When ZrNiCdAl [P-6m2] is calculated with BLYP, the density of states within about 0.2 eV of the Fermi level is 0.470 states/eV per atom.

When L21 GdCu2In is calculated with MS-PBEl, the density of states within about 0.2 eV of the Fermi level is 0.350 states/eV per atom, the mean Fermi velocity is 6.647 10⁵ m/s, the spin polarisation near the Fermi level is -23.13 % and the largest spin moment on one atom is 6.908 μB.

We ran OFR2 on Se2 Ti1 [No. 186] and found that its density of states within about 0.2 eV of the Fermi level is 0.297 states/eV per atom.

When Mo1 Pd1 [No. 51] is calculated with PBEsol, the density of states within about 0.2 eV of the Fermi level is 0.821 states/eV per atom, the mean Fermi velocity is 3.723 10⁵ m/s, the Drude plasma energy (mean over directions) is 5.400 eV and the resistivity times mean free path, ρλ (mean over directions) is 8.287 10⁻¹⁶ Ω m².

When Al2 Ni1 Ti1 [No. 63] is calculated with HSE06, the density of states within about 0.2 eV of the Fermi level is 0.344 states/eV per atom.

When Ge2 Nb1 Si2 Ti3 [No. 6] is calculated with rMS-RPBEl, the density of states within about 0.2 eV of the Fermi level is 0.529 states/eV per atom.

When Mg1 Se2 [No. 166] (biaxially strained by +2.4% in the (0001) plane) is calculated with PBEsol, the density of states within about 0.2 eV of the Fermi level is 0.087 states/eV per atom, the energy relative to the unstrained cell is 7.511 meV/atom and the mean in-plane stress, positive in tension is 1.974 GPa.

When Ca1 Ir1 La1 [No. 156] is calculated with r2SCAN, the density of states within about 0.2 eV of the Fermi level is 0.444 states/eV per atom, the mean Fermi velocity is 3.238 10⁵ m/s, the Drude plasma energy (mean over directions) is 2.142 eV, the Drude plasma energy (along c) is 2.284 eV, the resistivity times mean free path, ρλ (mean over directions) is 41.88 10⁻¹⁶ Ω m² and the resistivity times mean free path, ρλ (along c) is 32.43 10⁻¹⁶ Ω m².